First-principles data

With LDA, we obtain for BaCu2Sn2 in P4/nmm (remark: doubtful: it includes the strain energy of another functional's geometry) an E_form of -0.35 eV per atom.
With r²SCAN+rVV10, we obtain for InB3N3Sb in P3m1 an E_form of -0.47 eV per atom.
Calculations on Ba2SbTaO6 in R-3 (P = 6 GPa) with GGA-PBEsol yield a me* of 0.45 m_0.
With r²SCAN, we obtain for CsNa2VO4 in I-42m (remark: doubtful) a directional harmonic mean hole mass ⟨1/mh*⟩⁻¹ of 2.195 m_0.
With PBEsol+DMFT, we obtain for TiRu3 in Pm-3m a theoretical band-gap energy of 0.00 eV.
Calculations on Zr2Nb2Cr6CoNi in P2/m with GGA-PBEsol yield a density of electronic states g(E) within roughly 0.4 eV on either side of the Fermi level of 1.253 states/eV per atom.
With rev-vdW-DF2, we obtain for CsNaMgCdBi2 in Pmm2 a density of electronic states g(E) within roughly 0.2 eV on either side of the Fermi level of 0.076 states/eV per atom.
Calculations on AgGe2P3 in Imm2 with r²SCAN-L yield a volume of 21.1 Å³/atom.
With N12, we obtain for CaMn2Sb2 in P-3m1 (lattice parameters set to CaMn2Bi2 values) (remark: doubtful: it relaxed to a cell whose proportions differ from the given one's by over 8%) a theoretical band-gap energy of 0.00 eV.
With SCAN+rVV10, we obtain for AgCr4MnSe8 in F-43m a magnetic moment of 1.14 μB per atom.
With HSE, we obtain for CaTiF6 in Fm-3m ((001)-plane biaxial strain: +2%) a theoretical Eg (direct) of 6.938 eV, a strain energy per atom of 5.673 meV atom⁻¹ and a mean in-plane stress σ∥ (positive = tensile) of 2.886 GPa.
Calculations on Zr2Pt2GaBi in I-42d with GGA-PBEsol yield a bulk modulus B0 of 138 GPa.